First-principles data

| Compound | Space group | Case | Functional | Remark | Result | experimental value |
|---|---|---|---|---|---|---|
| AgInSe2 | R-3m, rhombohedral | - | r²SCAN | - | unit-cell parameter a 3.963 angstrom; c-axis length 19.90 angstrom | a = 3.947, c = 19.884 Å (α-NaFeO2 type, 300 K, metastable high-pressure phase at 1 bar) |
| (001) rock-salt SrPo surface | - | 16.9 Å thick | HISS+SOC | doubtful: it includes the strain energy of another functional's geometry | surface energy per unit area 0.27 J/m² | - |
| (110) Pb2HgO2Cl2 surface | C2/m, monoclinic | 3.7 Å thick | r²SCAN | - | calculated band gap E_g 3.61 eV | - |
| MgCd2HgS4 | Pm, monoclinic | neutral Hg self-interstitial, 32 atoms per supercell, pure elements as reference | MS1 | doubtful: it includes the strain energy of another functional's geometry | formation enthalpy 2.36 eV | - |
| Ba2CaSnSe4 | P2/m, monoclinic | substitutional Bi impurity at the Sn site, 1 of 4 replaced | r²SCAN | - | unit-cell parameter a 7.646 angstrom; cell length b 4.533 angstrom; c-axis length 7.790 angstrom; doped-site bond distance d_avg, averaged over the 6 nearest neighbours 3.128 angstrom; change in average atomic volume 0.351 % | - |
| ScMnSi | - | (100)-cut slab, about 8 Å thick, orientation given in the ordered crystal's axes, with chromium in place of the outermost manganese | GGA-PBEsol | - | avg. NN distance r_NN 2.485 angstrom; out-of-plane distance between the outermost atoms 5.664 angstrom; distance from a substituted site to the nearest host atom in the film 2.391 angstrom | - |
| Mg2Ni3B | R-3m | neutral Mg vacancy, 24-atom cell | HISS | - | density of states N(E) averaged over approximately E_F ± 0.4 eV 0.294 states/eV per atom | - |
| (100) Rh3BSn surface | P4/mbm, tetragonal | 11.4 Å thick | GGA-PBEsol | - | density of states N(E) averaged over approximately E_F ± 0.2 eV 0.469 states/eV per atom | - |